First-principles data

tetragonal dihafnium silicide (Hf2Si) (No. 140) by DFT (r2SCAN) → atomic volume 18.5 A^3/atom